Simulation summary

Sc6SiSe5 [C2/m, #12] / r²SCAN / formation energy -1.70 eV/atom
lanthanum rhodium antimonide LaRhSb [Pnma, #62] / r²SCAN / formation energy -1.10 eV/atom
lead tin telluride Pb4SnTe5 [I4/mmm, #139] / HSE / calculated energy gap 0.84 eV; vs experiment: Pb0.8Sn0.2Te (alloy, Fm-3m): band gap = 0.21 eV (300 K, p-type, near-surface region, from extrapolation of capacitance curve, electrolyte capacitance-voltage)
Ni-Rh compound Ni2Rh3 [C2/m, #12], (11-2)-oriented surface / r²SCAN / γ_surf 2.07 J/m2
YIG garnet / r2SCAN+U / bulk modulus B0 165 GPa; vs experiment: bulk modulus = 163.1 GPa (garnet, single crystal, 298 K, from single-crystal stiffnesses)
Sr4Mg4HgCo3(PO4)8 [P1, #1] / r2SCANh / calculated energy gap 3.45 eV
Ta3Te4Se2 [C2/m, #12] / r2SCAN+D4 / volumetric mass density 8.67 g cm⁻³ / formation energy ΔEcp relative to the most competing phases 11 meV atom⁻¹ / D(EF) 0.35 per eV per atom
Fe-Ga compound Fe7Ga [P4/mmm, #123], (001)-oriented surface / r²SCAN / γ_surf 2.02 J/m2
strontium gallium germanide SrGaGe2 [P-3m1, #164], (10-12)-oriented surface / r2SCAN+rVV10 / WF 3.61 eV
Ba2HfO4 [I4/mmm], face: (1 0 0) / r2SCAN, with faces that a learned potential relaxed and DFT didn't / formation energy of a 5 nm nanoparticle from MLIP-relaxed slabs (no DFT relaxation) -3.278 eV/atom
Nb3V [Cmcm], (100) surface / r²SCAN / γ_surf 2.19 J/m2
Ba-Al-Sn compound BaAl3Sn [I4mm, #107], (103)-oriented surface / r²SCAN / γ_surf 0.59 J/m2